At the HSE06 + one-dimensional multiphonon theory level, O on N's site next to a vacancy of N in β-Si3N4 in P63/m (on the N site with 3 Si neighbours at a mean 1.73 Å and the N site with 3 Si neighbours at a mean 1.74 Å, net spin 1 μB at charge +1 and 0 μB at charge 0) (remark: one charge is never the lowest (negative U); depends on where the coupling is taken; such values missed their lab check badly, and real capture can be far faster) shows a σp (direct multiphonon, 300 K, q = 0) of 5.6e-18 cm², a σp (direct multiphonon, 150 K, q = 0) of 6.1e-18 cm², a σp (direct multiphonon, 450 K, q = 0) of 6.6e-18 cm², a hole capture coefficient Cp at 300 K by direct multiphonon capture, initial charge state 0 of 6.5e-11 cm³/s and a thermal activation energy of σp near 300 K, hole capture by the defect in charge state 0 of 0.01 eV.
At the DD-r²SCAN + one-dimensional multiphonon theory with HSE06 coupling level, the As–Cl complex (As(Si)–Cl(C)) in 4H-SiC (C(h) and Si(h) sites, M = 0 μB (q = 0) and 1 μB (q = -1)) (remark: a lower electronic state was found; depends on the cell's size; the carrier changes its orbital on the way; from an extrapolated curve; such values missed their lab check badly, and real capture can be far faster) shows an electron capture cross section by direct multiphonon emission at 300 K for the defect in charge state 0 of 1.4e-15 cm².
At the r²SCAN + one-dimensional multiphonon theory with HSE06 coupling level, a H interstitial (H(i)) in theta-Al2O3 (total magnetic moment 0 μB for q = +1 and 1 μB for q = 0) (remark: one charge is never the lowest (negative U); from an extrapolated curve; other routes probably dominate; such values missed their lab check badly, and real capture can be far faster) shows an electron capture cross section by direct multiphonon emission at 300 K for the defect in charge state +1 of 1.7e-16 cm².
According to DD-r²SCAN + one-dimensional multiphonon theory with HSE06 coupling, a Fe-for-Y substitution (Fe(Y)) in cubic Y2O3 (Y site in a shell of 6 O, mean radius 2.28 Å, charge states +1 and 0 with net moments of 4 μB and 5 μB respectively) (remark: the host also self-traps holes; from an extrapolated curve; such values missed their lab check badly, and real capture can be far faster) has a σp (direct multiphonon, 300 K, q = 0) of 8.7e-16 cm².
According to DD-r²SCAN + one-dimensional multiphonon theory with HSE06 coupling, a Fe-for-Zr substitution (Fe(Zr)) in monoclinic ZrO2 in No. 14 (total magnetic moment 4 μB for q = 0 and 5 μB for q = -1) (remark: the spin is unsure; the host also self-traps holes; from an extrapolated curve; near or past the s-wave limit, so it only shows fast capture; such values missed their lab check badly, and real capture can be far faster) has a σp (direct multiphonon, 300 K, q = -1) of 3.7e-14 cm².
According to r²SCAN + one-dimensional multiphonon theory with HSE06 coupling, a vanadium-for-La substitution in hexagonal La2O3 in No. 164 (total magnetic moment 2 μB for q = 0 and 3 μB for q = -1) (remark: one vibration describes it poorly; from an extrapolated curve; other routes probably dominate; such values missed their lab check badly, and real capture can be far faster) has an electron capture cross section by direct multiphonon emission at 300 K for the defect in charge state 0 of 7.9e-20 cm².
At the r²SCAN + one-dimensional multiphonon theory with HSE06 coupling level, the S–vacancy complex (S(O)–V(Ga)) in monoclinic Ga2O3 (on the 4-fold O-coordinated Ga site (mean Ga–O 1.84 Å) and the 4-fold Ga-coordinated O site (mean O–Ga 2.01 Å), magnetic moment 1 μB in the +2 charge state and 0 μB in the +1 state, metastable configuration for charges +2 and +1) (remark: it has rearranged away from the named sites; one charge is never the lowest (negative U); the same atoms are lower as another defect; other routes probably dominate; such values missed their lab check badly, and real capture can be far faster) shows an electron capture cross section by direct multiphonon emission at 300 K for the defect in charge state +2 of 1.9e-15 cm².
According to HISS + one-dimensional multiphonon theory with HSE06 coupling, a B interstitial (B(i)) in BN in No. 216 (total magnetic moment 1 μB for q = 0 and 0 μB for q = -1) (remark: such values missed their lab check badly, and real capture can be far faster) has an electron capture cross section by direct multiphonon emission at 300 K for the defect in charge state 0 of 5.7e-20 cm².
According to HISS + one-dimensional multiphonon theory with HSE06 coupling, a vacancy of Zr in ZrSiO4 in I41/amd (net spin 1 μB at charge -1 and 0 μB at charge -2) (remark: one charge is never the lowest (negative U); from an extrapolated curve; near or past the s-wave limit, so it only shows fast capture; such values missed their lab check badly, and real capture can be far faster) has a σp (direct multiphonon, 300 K, q = -2) of 6.7e-13 cm².
At the HSE06 + one-dimensional multiphonon theory level, the Zn–C complex (Zn(Si)–C(i)) in Si-I (spin magnetic moments of 1 and 0 μB in charge states -1 and -2, respectively, metastable in charge state -1) (remark: the same atoms are lower as another defect; such values missed their lab check badly, and real capture can be far faster) shows an electron capture cross section by direct multiphonon emission at 300 K for the defect in charge state -1 of 1.7e-16 cm², an electron capture cross section by direct multiphonon emission at 150 K for the defect in charge state -1 of 7e-17 cm², an electron capture cross section by direct multiphonon emission at 450 K for the defect in charge state -1 of 2.2e-16 cm², an electron capture coefficient Cn at 300 K by direct multiphonon capture, initial charge state -1 of 3.4e-09 cm³/s and an apparent activation energy for thermally activated electron capture, from σn(T) near 300 K, capture at charge -1 of 0.02 eV.
At the r²SCAN + one-dimensional multiphonon theory with HSE06 coupling level, the Mg–vacancy complex (Mg(Ga)–V(N)) in hexagonal GaN (total magnetic moment 0 μB for q = +2 and 1 μB for q = +1) (remark: one charge is never the lowest (negative U); such values missed their lab check badly, and real capture can be far faster) shows a σp (direct multiphonon, 300 K, q = +1) of 1.3e-19 cm².
At the r²SCAN + one-dimensional multiphonon theory with HSE06 coupling level, the F–Hf complex (F(O)–Hf(Si)) in α-quartz SiO2 in No. 154 (spin magnetic moments of 1 and 0 μB in charge states 0 and -1, respectively, metastable in charge state 0) (remark: one charge is never the lowest (negative U); it has rearranged away from the named sites; one vibration describes it poorly; other routes probably dominate; depends on where the coupling is taken; such values missed their lab check badly, and real capture can be far faster) shows a σp (direct multiphonon, 300 K, q = -1) of 4.8e-19 cm².